{"compound": "S3SeZn4", "space_group": "No. 215", "system": "tin at the selenium position (Sn(Se)), ordered alloy", "method": "DD-RSH-CAM", "(+1/+4) level relative to the valence band maximum [eV]": 1.23, "(+1/+4) level's depth below the conduction band minimum [eV]": 2.47, "(0/+1) level relative to the valence band maximum [eV]": 1.89, "(0/+1) level's depth below the conduction band minimum [eV]": 1.81, "(-1/0) level relative to the valence band maximum [eV]": 2.55, "(-1/0) level's depth below the conduction band minimum [eV]": 1.16}
{"compound": "a free-standing (100) film of 6 cation layers cut from body-centred tetragonal (P42/mnm) ZnO", "system": "indexed on a 5.5 × 5.5 × 3.3 Å cell, 2×1 cell, with 2 HF taken up on each face per 36 Å² cell", "method": "r2SCAN+rVV10", "remark": "not checked against measurements", "average cation Bader charge in cation layer 1 from the surface (averaged over both surfaces) [e]": 1.31, "average cation Bader charge in cation layer 2 from the surface (averaged over both surfaces) [e]": 1.27, "average cation Bader charge in cation layer 3 from the surface (averaged over both surfaces) [e]": 1.27}
{"compound": "w-AlN with 6.25% O on the anion sublattice and 2.08% compensating vacancies on the cation sublattice", "system": "(0001) film at +1% biaxial strain, Al47N45O3 cell, uniform polarization reversal through the layered hexagonal structure", "method": "DFT-LDA", "remark": "the same calculation in r2SCAN+rVV10 missed its lab check; real films switch at far lower fields", "homogeneous-switching coercive field from the path's steepest slope, forward [MV/cm]": 31.5, "ideal coercive field from the steepest point of the switching energy profile, backward [MV/cm]": 31.5}
{"compound": "HfO2 on In2O3 (both amorphous)", "system": "added F atom (bonded to 2 In at 2.34 to 2.37 Å with an angle of 115°; 6.6 Å into the amorphous In2O3 from the interface) at an O vacancy with added 2 F (charge 0; 5.5 Å into the amorphous In2O3 from the interface) in a stack", "method": "HSE06 ΔSCF", "remark": "atoms' shifts narrowly missed their lab check; one small model of the interface; includes a wider rearrangement of the stack", "F 1s photoelectron binding energy Eb (from the a-In2O3 valence-band top, scale anchored to one experimental line) [eV]": 682.06}
{"compound": "substrate-free ZrO2 film with a thickness of 6 cation layers, cut parallel to the (100) plane of the polar Pca21 crystal", "system": "Zn-doped in the outermost cation plane, 1 Zr replaced and 1 O removed per 1×2 cell of 51 Å², no adsorbates, polar axis c", "method": "r2SCAN+rVV10", "remark": "not checked against measurements", "average effective coordination number of Zn": 3.4, "mean Zn–ligand bond length [Å]": 1.927, "⟨q_Bader⟩ of Zn [e]": 1.27, "distance from the O vacancy to the nearest Zn atom [Å]": 2.73, "average bond vector change in regions remote from the dopants [Å]": 0.02}
{"compound": "Al substituting for Si at the (101) twin boundary in C54 TiSi2", "system": "1.24 solute atoms per nm², with a the shortest axis and c the longest", "method": "LAK + Landauer transport", "remark": "the same calculation in r2SCAN missed its lab check on pure metals' clean boundaries; may not be converged", "additional specific resistance due to the solute [fΩ m²]": -0.004, "resistance–area product (RA) [fΩ m²]": 0.961, "1 − T̄ (T̄ = mean electron transmission probability) [%]": 38.3, "specific Landauer conductance (per unit area) [×10¹⁵ S/m²]": 0.3990}
{"compound": "beta-Ga2O3", "space_group": "C2/m", "system": "Fe on Ga's site next to Mg on Ga's site, charge +1, spin 3/2, on the Ga site with 6 O at a mean 2.00 Å and the Ga site with 6 O at a mean 2.00 Å, about C1 symmetry, nucleus: O with 1 Fe at 1.91 Å and 3 Ga at 1.92 to 2.20 Å, 1.91 Å from the atom with the most spin", "method": "PBEsol on HSE06 geometries", "remark": "the ground state is unsure", "isotropic ¹⁷O HFCC [MHz]": -1.63, "electron–nuclear dipolar coupling constant T for ¹⁷O (A∥ = A_iso + 2T) [MHz]": 2.60, "¹⁷O CQ [MHz]": -4.39, "Voronoi spin population of the atom [electrons]": -0.011}
{"compound": "3C-CSi", "space_group": "No. 216", "system": "magnesium at the silicon position (Mg(Si)), 3C polytype, charge -1, spin 1/2, about C3v symmetry, nucleus: Si with 4 C at 1.86 to 1.89 Å, 1.86 Å from the atom with the most spin, mean of 3 alike", "method": "r2SCAN on HSE06 geometries", "Voronoi spin population of the atom [electrons]": 0.001}
{"compound": "Fe adatom on bare GaN(10-10)", "method": "transition-state theory on r2SCAN+rVV10", "remark": "this method missed its lab check on barriers; a lower site may have been missed; the adatom is metastable, as it's lower once it enters or rearranges the surface", "single-path hopping rate in the second most favorable direction at 25 °C [s⁻¹]": 2.6e-12, "single-path hopping rate in the second most favorable direction at 100 °C [s⁻¹]": 2e-07, "single-path hopping rate in the second most favorable direction at 250 °C [s⁻¹]": 0.078, "single-path hopping rate in the second most favorable direction at 400 °C [s⁻¹]": 98}
{"compound": "the reaction IrCp(CO)2* → Ir(CO)2* + (Cp)* on Ir(211) precovered with 7.7 CO per nm²", "system": "1.82 nm² cell", "method": "rev-vdW-DF2", "remark": "this method missed its lab check on clean surfaces' barriers; an adsorbate's ring lies on the surface, and has nearly left its metal; an adsorbed state may be short-lived; the saddle has no imaginary mode on a rigid slab", "activation barrier relative to the adsorbed reactant [eV]": 0.06}
{"compound": "Mg-doped antipolar orthorhombic Pbca ZrO2 with 6.25% Mg on the cation sites and 3.12% charge-compensating O vacancies on the O sites", "system": "Zr30Mg2O62 SQS supercell, one configuration, matched to the polar phase's (001) plane at 0% biaxial strain, own lowest-energy orientation", "method": "r2SCAN meta-GGA", "remark": "not checked against measurements; the polar phase is strongly distorted", "ΔE vs. polar Pca21 film [meV per formula unit]": -3.9}
{"compound": "wurtzite CdS", "space_group": "P63mc", "system": "Re on Cd's site", "method": "r2SCAN+rVV10 with HSE06 band edges", "remark": "spin-orbit coupling matters here, and is left out; less sure for a partly filled d or f shell", "(+1/+2) level relative to the valence band maximum [eV]": 0.98, "(+1/+2) level's depth below the conduction band minimum [eV]": 1.25, "(0/+1) level relative to the valence band maximum [eV]": 2.07, "(0/+1) level's depth below the conduction band minimum [eV]": 0.16}
{"compound": "substrate-free Hf0.5Zr0.5O2 film with a thickness of 8 cation layers, cut parallel to the (011) plane of the polar Pca21 crystal", "system": "[001] polar axis, layer-by-layer Hf/Zr ordering, O → 2 F exchange on both faces (1 per face per 37 Å²), faces assigned by as-cut polarity", "method": "PBEsol on r2SCAN+rVV10 geometries", "remark": "not checked against measurements; the film left that phase as it relaxed, and what it became depends on the search; the bare film is only metastable", "E(products) − E(reactants) per O replaced by 2 F when the clean slab reacts with HF and liberates H2O [eV]": -2.853}
{"compound": "extra O atom at the dangling bond of a C atom bound to three Si atoms near the interface of SiO2 on the (0001) and (000-1) faces of 4H-SiC", "system": "distance from interface 2 1.0 Å, within 4H-SiC, (000-1) C-face in contact with SiO2", "method": "HSE06 hybrid DFT", "remark": "one site in one model; this method missed its lab check", "A_iso(17O) of the atom with the highest spin population, q = +1 [MHz]": -31.8}
{"compound": "Al3Ni2", "space_group": "No. 164", "system": "substitutional F (F_Ni) in the off-centre configuration", "method": "r2SCAN meta-GGA", "remark": "not checked against measurements; a lower pair with a displaced host atom isn't counted", "E_f − E_f,min for F sites, Ni-rich limit bounded by zero native defect formation energy [eV]": 0.27}
{"compound": "a-InGaZnO (In:Ga:Zn = 1:4:1)", "system": "Ga atom (bonded to 4 O; 2.70 Å from the defect) at an O vacancy holding one H (charge -1; as H on metal; the missing O was bonded to 2 Ga and 1 Zn; nearest metals Ga at 1.3 Å, Ga at 1.7 Å, Zn at 2.1 Å, Ga at 3.0 Å and Ga at 3.5 Å)", "method": "r2SCAN meta-GGA", "remark": "such values missed their lab check; a learned potential made the glass; metals trap two of the electrons, and in HSE06 such forms are almost never as stable as charge +1; the sign means little, as η is near 1", "⁷¹Ga quadrupolar coupling constant C_Q [MHz]": 16.0, "quadrupolar asymmetry parameter ηQ": 0.98}